Bi₂SrLi₄ (space group R-3m) by HSE => calculated energy gap 0.99 eV
AgS (space group C2/m) by r2SCAN+D4 => calculated energy gap 0.69 eV
Bi₄PtRh (space group Cm) by r²SCAN => calculated energy gap 0.00 eV
TaTiAcO₆ (space group P-31c) by HSE => calculated energy gap 5.21 eV
Tl2PtS2 (space group Immm) by HSE => calculated energy gap 0.17 eV
SbC₂H₅Cl₂ (space group P-1) by r2SCAN+rVV10 => calculated energy gap 2.78 eV
Cs2KAs (space group P21/m) by HSE => calculated energy gap 1.58 eV
AlLiO₂ (space group P6₃mc) by HSE => calculated energy gap 8.41 eV
CuCaO₂ (space group P4/mmm) by r²SCAN => calculated energy gap 0.20 eV [lab value: band gap 1.5 eV]
Sr2CaAlO4F (space group Fmmm) by HSE => calculated energy gap 6.07 eV
ScCo3Al2 (space group P-3m1) by GGA-PBE => calculated energy gap 0.00 eV
Na2C2O5 (space group P21) by GGA-PBEsol => calculated energy gap 5.13 eV
Co₄H (space group P6₃/mmc) by r²SCAN => calculated energy gap 0.00 eV
Pb2Sb2Te5 (space group P-3m1) by HSE => calculated energy gap 0.00 eV
rhombohedral NaAsF₆ by r2SCANh => calculated energy gap 8.04 eV
LaBO3 (space group Pm-3m) by r²SCAN => calculated energy gap 2.28 eV